First-principles data

SrAl2PbO6 (P4/mmm), at 2 GPa; PET-MAD-S 1.6 (machine-learned potential); volume: 10.4 Å3/atom